At the r2SCAN+rVV10 level, the etch step (*Si)SnF3 + F2(g) → *SiF + SnF4(g) (F2 breaking the last Sn-Si back bond; once the site has reacted with 2 F2; Sn in place of the reacting Si atom) on F/Si(100)-(2×1) with F-Si-Si-F dimers (periodic slab with a lateral area of 1.18 nm²) (remark: may include the relief of strain in an etched pit) shows a new Si-F bond length in the product of 1.61 Å.